Calculated properties

- Y12Cu6Sn (Im-3, cubic): r2SCAN field gradient Vzz (Sn) 0.00 ×10²¹ V/m²
- Cs2Pt3O8 (C2/m): r2SCAN field gradient Vzz (Cs) -20.1 ×10²¹ V/m², field gradient's asymmetry (Cs) 0.17, quadrupole coupling size (Cs) 1.67 MHz, highest NQR line (Cs) 0.357 MHz
- SrIr (Cmcm): r2SCAN field gradient Vzz (Sr) 3.75 ×10²¹ V/m², field gradient's asymmetry (Sr) 0.18, quadrupole coupling size (Sr) 27.7 MHz, highest NQR line (Sr) 4.60 MHz
- PdSnTe4 (P2/m, monoclinic): r²SCAN+rVV10 field gradient Vzz (Pd) 1.44 ×10²¹ V/m², field gradient's asymmetry (Pd) 0.71, quadrupole coupling size (Pd) 23.0 MHz, highest NQR line (Pd) 6.39 MHz, field gradient Vzz (Sn) -4.44 ×10²¹ V/m², field gradient's asymmetry (Sn) 0.67
- Fe2NiIr (Cmmm, orthorhombic): r2SCAN field gradient Vzz (Fe) -4.91 ×10²¹ V/m², field gradient's asymmetry (Fe) 0.04, field gradient Vzz (Ni) -3.66 ×10²¹ V/m², field gradient's asymmetry (Ni) 0.70, quadrupole coupling size (Ni) 14.3 MHz, highest NQR line (Ni) 7.72 MHz
- CdNiIO6 (P-31c): r2SCAN field gradient Vzz (I) 3.86 ×10²¹ V/m², field gradient's asymmetry (I) 0.47, quadrupole coupling size (I) 64.3 MHz, highest NQR line (I) 18.5 MHz, field gradient Vzz (O) -13.9 ×10²¹ V/m², field gradient's asymmetry (O) 0.80
- La4RuSe3 (P2/c, monoclinic): r²SCAN+rVV10 field gradient Vzz (Ru) -11.9 ×10²¹ V/m², field gradient's asymmetry (Ru) 0.00, quadrupole coupling size (Ru) 133 MHz, highest NQR line (Ru) 39.9 MHz
- Na14Ba14CaN6 (Fm-3m): r2SCAN field gradient Vzz (Ca) 0.00 ×10²¹ V/m², field gradient Vzz (N) -1.93 ×10²¹ V/m², field gradient's asymmetry (N) 0.00, quadrupole coupling size (N) 0.953 MHz, highest NQR line (N) 0.715 MHz